- P2 Se6 Sr2 (P21/c), 300 K: r²SCAN+rVV10 cutoff frequency for 50% of the phonon heat transport in 100 nm grains 35 cm-1, cutoff frequency for 90% of the phonon heat transport in 100 nm grains 98 cm-1
- BaCaS2 (R-3m), at 300 K: r²SCAN+rVV10 cutoff frequency for 50% of the phonon heat transport in 100 nm grains 74 cm-1, cutoff frequency for 90% of the phonon heat transport in 100 nm grains 181 cm-1
- Al1 Cu1 Mg14 O16 (P4/mmm), 300 K: r2SCAN meta-GGA cutoff frequency for 50% of the phonon heat transport in 100 nm grains 193 cm-1, cutoff frequency for 90% of the phonon heat transport in 100 nm grains 409 cm-1
- M′-neodymium tantalate, 300 K: r2SCAN meta-GGA cutoff frequency for 50% of the phonon heat transport in 100 nm grains 85 cm-1, cutoff frequency for 90% of the phonon heat transport in 100 nm grains 346 cm-1
- Cr1 In1 O6 Sr3 (R-3c), 600 K: r²SCAN+U cutoff frequency for 50% of the phonon heat transport in 100 nm grains 78 cm-1, cutoff frequency for 90% of the phonon heat transport in 100 nm grains 210 cm-1
- B1 Ba1 Cu1 Nd1 O5 (P4bm), 300 K: r2SCAN meta-GGA cutoff frequency for 50% of the phonon heat transport in 100 nm grains 77 cm-1, cutoff frequency for 90% of the phonon heat transport in 100 nm grains 322 cm-1
- As2 K2 Si1 (Ibam), 300 K: r²SCAN+rVV10 cutoff frequency for 50% of the phonon heat transport in 100 nm grains 49 cm-1, cutoff frequency for 90% of the phonon heat transport in 100 nm grains 215 cm-1
- Er1 F1 Mo1 O4 (P21/c), 300 K: r2SCAN meta-GGA cutoff frequency for 50% of the phonon heat transport in 100 nm grains 56 cm-1, cutoff frequency for 90% of the phonon heat transport in 100 nm grains 338 cm-1
- SrLaMgRuO6 (Pc), at 300 K: r2SCAN meta-GGA cutoff frequency for 50% of the phonon heat transport in 100 nm grains 62 cm-1, cutoff frequency for 90% of the phonon heat transport in 100 nm grains 301 cm-1
- maricite-type sodium iron phosphate, 300 K: r²SCAN+U cutoff frequency for 50% of the phonon heat transport in 100 nm grains 85 cm-1, cutoff frequency for 90% of the phonon heat transport in 100 nm grains 221 cm-1
- Fe-langasite Sr3Fe3TaSi2O14, 300 K: r²SCAN+U cutoff frequency for 50% of the phonon heat transport in 100 nm grains 66 cm-1, cutoff frequency for 90% of the phonon heat transport in 100 nm grains 317 cm-1
- Ca1 Mn2 N1 P1 (Cmcm), 600 K: r2SCAN meta-GGA cutoff frequency for 50% of the phonon heat transport in 100 nm grains 101 cm-1, cutoff frequency for 90% of the phonon heat transport in 100 nm grains 211 cm-1